Calculated properties

compound, case, functional, remark, "common logarithm of the fraction of sites occupied by the intact molecule at equilibrium at 250 °C, disregarding reactions"
clean ruthenium (10-10) surface, "HfCl4 adsorbed on a full inhibitor layer of (dimethylamino)trimethylsilane (bound by SiMe3(NMe2) → SiC5H14N* + ½ H2; 2.2 per nm²), less one molecule per cell,, 0.92 nm² cell, gas at 10 Pa", transition-state theory on rev-vdW-DF2//r2SCAN+rVV10, not checked against measurements; its electronic state is in doubt; r2SCAN+rVV10's magnetism here may be an artefact; with estimated vibrations, 0.0
amorphous HfO2 with a surface F density of 6.7 nm⁻², "methoxo(methyl)bis(methylcyclopentadienyl)hafnium adsorbed, 1.19 nm² cell, gas at 10 Pa", transition-state theory on r2SCAN+rVV10, not checked against measurements; one patch of a glass that a learned potential made; the slab has a lower form, 0.0
bare W(110), "bis(cyclopentadienyl)dimethylhafnium adsorbed on a full inhibitor layer of aniline (bound by aniline → C6H6N* + ½ H2; 2.7 per nm²), 1.48 nm² cell, gas at 10 Pa", transition-state theory on optB88-vdW//r2SCAN+rVV10, not checked against measurements; its electronic state is in doubt; with estimated vibrations, -5.5
Si0.5Ge0.5(100)-2×1 surface with one hydrogen atom bonded to each end of every dimer, "RuO4 adsorbed, 1.22 nm² cell, gas at 10 Pa", transition-state theory on r2SCAN+rVV10, "not checked against measurements; a lower, reacted state exists; one random arrangement of the alloy", -7.7
hydroxylated (0001) face of hexagonal wurtzite ZnO with OH in bridging positions at 5.6 groups per nm², "(cyclopentadienyl)tris(dimethylamido)hafnium adsorbed, 1.08 nm² cell, gas at 10 Pa", transition-state theory on r2SCAN+rVV10, "not checked against measurements; a lower, reacted state exists; includes a rearrangement of the surface; the adsorbed molecule has a nearly broken bond; the polar slab has an unscreened field", 0.0
"amorphous TiO2 with 4.1 OH per nm², carrying the product of O-H* + Ru(dmpd)2 → O-Ru(dmpd)* + Hdmpd", "H2 adsorbed, 1.46 nm² cell, gas at 10 Pa", transition-state theory on r2SCAN+rVV10, not checked against measurements; one patch of a glass that a learned potential made; the precursor's own reaction is doubtful, -6.6
"amorphous MoO3 with 4.1 OH per nm² (a model of molybdenum's native oxide), carrying the product of O-H* + Ru(acac)3 → O-Ru(acac)2* + Hacac", "H2 adsorbed, 1.46 nm² cell, gas at 10 Pa", transition-state theory on optB88-vdW//r2SCAN+rVV10, not checked against measurements; one patch of a glass that a learned potential made; the precursor's own reaction is doubtful, -7.0
"hydroxylated monoclinic ZrO2(-111), with 4.5 bridging OH per nm²", "tricarbonyl(trimethylenemethane)ruthenium adsorbed on a full inhibitor layer of ethanol (bound by EtOH + OH* → C2H5O* + H2O; 4.5 per nm²), 1.33 nm² cell, gas at 10 Pa", transition-state theory on r2SCAN+rVV10, not checked against measurements; with estimated vibrations, -8.9